zinc-blende ZnS [F-43m]; AFQMC; bulk modulus: 86 GPa [experimental value: bulk modulus 76 GPa (zincblende)]
Ba₂Ca₂O₂SeTe [P3m1, No. 156]; SevenNet-0 (machine-learned potential); bulk modulus: 42 GPa
LiScSn₂O₆ [R3, No. 146]; rigid-ion Morse (force field); bulk modulus: 162 GPa
Ti₄IrRh [P4/mmm, No. 123]; DFT-PBEsol; bulk modulus: 187 GPa
CdHgSeS [Cc, No. 9]; DFT-PBEsol; bulk modulus: 56 GPa
ScMoSnN [P6₃mc, No. 186]; MACE-MPA-0 (machine-learned potential); bulk modulus: 121 GPa
Ag4SiGeSe6 [Cm]; PET-OMat-S (machine-learned potential); bulk modulus: 46 GPa
MgLaScIn [F4̄3m, No. 216]; DFT-PBEsol; bulk modulus: 54 GPa
Ta₂NbB₄ [Immm, No. 71]; DFT-PBEsol; bulk modulus: 304 GPa
NaRhF₆ [R3̄, No. 148]; DFT-PBEsol; bulk modulus: 6 GPa
NiAuIn₂ [P3̄m1, No. 164]; PET-OMat-S (machine-learned potential); bulk modulus: 77 GPa
Nb2IrCo5 [Amm2]; DFT-PBEsol; bulk modulus: 275 GPa